First-principles data

DFT (r2SCAN) run on copper dialuminide (I4/mcm), V_Cu–F complex, F coordinated by 2 Al, vacancy formation energy included, F referenced to F2 gas and removed Cu to elemental Cu (remark: not checked against measurements; a site further from the vacancy may bind it more) finished: solution energy without ZPE correction = -1.94 eV, heat of solution with zero-point correction = -1.91 eV
transition-state theory on ωB97M-V//PBE0-D3(BJ) run on gas-phase reaction MoCl5 + H2O → MoCl4(OH) + HCl (remark: not checked against measurements; the barrier from the reactants' complex may be much higher) finished: log10 of the pseudo-first-order rate coefficient (s⁻¹) at 200 °C under 100 Pa of the co-reactant = 0.4, log10 of the pseudo-first-order rate coefficient (s⁻¹) at 300 °C under 100 Pa of the co-reactant = 0.8, log10 of the pseudo-first-order rate coefficient (s⁻¹) at 400 °C under 100 Pa of the co-reactant = 1.1
r²SCAN+SOC run on YNi4P2 (P42/mnm), r2SCAN-optimized geometry finished: average Fermi velocity = 2.39 ×10⁵ m/s
ωB97M-V/SMD//B3LYP-D4 with 12 explicit outer waters run on reaction [Ag(C6H5N3)(H2O)3]⁺ ⇌ [Ag(C6H4N3)(H2O)] + 2 H2O + H⁺ in aqueous solution, ligand, in any protonation state: benzotriazole (remark: this method missed its lab check; the method's mean absolute error on like measurements is 1.6 log units) finished: −log₁₀ K_a (T = 25 °C) = 5.8, standard Gibbs free energy of reaction at 25 °C = 33.0 kJ mol⁻¹
r²SCAN with HSE06 band edges run on cubic boron arsenide, titanium interstitial (Ti_i) (remark: a lower state may be missing; a charge may not be stable; such peaks were too low in GaN) finished: emission peak energy for radiative electron capture in charge state +2 = 1.46 eV
ωB97M-V//ωB97X-D3(BJ) run on gas-phase dissociative ionization e⁻ + Si(OMe)3(OtBu) → Si(OMe)2(OtBu) + OCH3⁺ (rearranged) + 2 e⁻ (remark: not checked against measurements) finished: thermochemical reaction threshold ΔE(0 K) = 12.55 eV
DFT (r2SCAN) run on non-crystalline In–Ga–Zn oxide with [In]:[Ga]:[Zn] = 2:1:1, O atom (bonded to 1 In and 3 Zn; 3.08 Å from the defect) at interstitial H (charge +1; as a hydroxyl; nearest metals Zn at 2.4 Å, Ga at 2.5 Å, In at 2.6 Å, In at 2.7 Å and In at 2.7 Å) (remark: not checked against measurements; a learned potential made the glass; without the cell's charged background, about 0.2 eV higher per unit of positive charge; with the core hole its sign may differ) finished: O 1s BE shift (initial state only) vs. mean O BE of the defect-free film = 0.15 eV, O 1s binding energy shift without final-state effects, relative to the same atom in the absence of the defect = -0.35 eV
ωB97M-V//ωB97X-D3(BJ) run on gas-phase electron-impact dissociative ionization SiHFCl + e⁻ → H⁺ + SiFCl + 2e⁻ (remark: not checked against measurements) finished: thermochemical reaction threshold ΔE(0 K) = 15.16 eV
r²SCAN + transition-state theory with a kT/h prefactor run on ordinary oxygen site in the vicinity of the interface of amorphous SiO2 on amorphous InGaZnO4, 0.3 Å into the amorphous SiO2 from interface 1, total charge +1, reaction: O-H → H on another O, sought towards the channel's middle (remark: one path at one site in one model; not checked against measurements) finished: log10 of the ZPE-corrected forward rate constant in s⁻¹ at 125 °C = 7.6, log10 of the ZPE-corrected forward rate constant in s⁻¹ at 400 °C = 10.0, log10 of the reverse-reaction rate per second with zero-point vibrational energy correction, 125 °C = 1.6, log10 of the reverse-reaction rate per second with zero-point vibrational energy correction, 400 °C = 6.4
r²SCAN-D4//ωB97X-D3(BJ) run on the gas-phase dissociative electron attachment e⁻ + GeBrI2 → GeI2⁻ + Br (remark: not checked against measurements) finished: thermochemical reaction threshold ΔE(0 K) = -0.07 eV
PBE0-D3(BJ)//ωB97X-D3(BJ) run on gas-phase dissociation (SiMeCl2)2 → SiMeCl2 + SiMeCl2, parent molecule: 1,1,2,2-tetrachloro-1,2-dimethyldisilane (remark: not checked against measurements) finished: bond cleavage energy at 0 K = 3.26 eV
PBEsol on HSE06 geometries run on silicon, iron on a lattice site (FeSi), charge 0, spin 2, about Cs symmetry, nucleus: Si with 3 Si at 2.34 to 2.35 Å and 1 Fe at 2.39 Å, 2.39 Å from the atom with the most spin (remark: not a gapped ground state in this method; the isotropic part lacks core polarization) finished: Fermi-contact hyperfine coupling a for silicon-29 = -6.04 MHz, ²⁹Si dipolar hyperfine coupling T (A∥ = a_iso + 2T) = -3.98 MHz